Computed values

- KInSn in F4̄3m: PET-OMAD-S (machine-learned potential) (remark: without LO-TO splitting) ω_max(Γ) 168 cm^-1